Simulation summary

## SnPbTe2 (P4/mmm)
r2SCAN results
mixing energy relative to PbTe and SnTe in the Fm-3m structure: 7.278 meV atom⁻¹

## Pb3SnTe4 (#221)
PBE0 results
remark: doubtful: it includes the strain energy of another functional's geometry
mixing energy relative to PbTe and SnTe in the Fm-3m structure: -5.765 meV atom⁻¹